FeNa4O4 (P-1), Na-site Mg (site 3 of 4), 6.25% Mg by mBJ => calculated largest energy gap near the Fermi level 1.499 eV, calculated occupied-unoccupied gap 1.499 eV
GaLiNa2As2 (Cmce), As-site Si (site 1 of 2), 1 in 8 by RPBE (remark: doubtful: the moment doesn't fit the electron count, so bands are partly filled on this k-mesh) => net spin magnetization integrated over the cell 0.725 μB, largest local magnetic moment (spin contribution) 0.104 μB
ordered Si0.5Ge0.5 (Cm), neutral Si self-interstitial, 36-atom cell, Ge-rich by DFT (r2SCAN) (remark: doubtful: it includes the strain energy of another functional's geometry) => energy of formation 4.40 eV
Sn3GeTe4Se4, 2D sheet by DFT (PBE) => density of states within about 0.4 eV of the Fermi energy 0.443 states/eV per atom
WNbSe3Te (P3m1), Nb-site Bi, 1 in 4 by vdW-DF-cx => density of states within about 0.4 eV of the Fermi energy 0.420 states/eV per atom
SiC (P3m1), C-site B (site 3 of 5), 20% B by SCAN => calculated occupied-unoccupied gap 0.000 eV
(100)-oriented ordered Ga0.6Al0.4As surface (Imm2), 8.1 Å film by PET-MAD-S 1.6 (machine-learned potential) => surface energy γ 0.74 J/m²
TiRuGe, (001) film, about 12 Å thick (on the ordered crystal's own axes), with W for the outermost Ti by DFT (PBEsol) => density of states within about 0.2 eV of the Fermi energy 0.816 states/eV per atom